crystal & method & bulk modulus B0 [GPa] \\
\hline
monoclinic Ba2BiTaO6 & GGA-PBEsol & 135 \\